{"formula": "monocalcium aluminate", "sg": "P21/m", "case": "element: O", "xc": "r2SCAN, initial state alone", "mean O 1s core-electron binding energy (CEBE) neglecting final-state effects [eV]": 526.02, "largest initial-state O 1s core-level shift between any two sites [eV]": 0.42}